Q: What does DD-PBE0 on HSE06 geometries give for Al(Zr)–N(O) in monoclinic zirconia (charge +1, spin 1/2, on the O site with 3 Zr at a mean 2.09 Å, about C1 symmetry, nucleus: N with 1 O at 1.39 Å, 1 Al at 1.93 Å and 1 Zr at 2.24 Å, part of the defect and with the most spin) (remark: this charge is never the stable one)?
A: The ¹⁴N isotropic hyperfine coupling constant is 29.7 MHz, the ¹⁴N anisotropic hyperfine constant b (A∥ = a + 2b) is 40.9 MHz, the e²Qq/h (¹⁴N) is -6.45 MHz and the atomic spin population (Voronoi partitioning) is 0.784 electrons.